Dissolved Nb in Mo3Al [Pm-3n] (rich limits set by the pure elements or spontaneous vacancies, ignoring other compounds) was studied in r2SCAN meta-GGA (remark: this method missed its lab check; this route is in doubt), where its equilibrium activation energy Q for diffusion via Mo vacancies in the Mo-rich limit, measured from its lowest-energy site equals 6.85 eV and its activation energy for Mo-vacancy-mediated diffusion at equilibrium under Al-rich conditions, referenced to the most stable site equals 6.50 eV.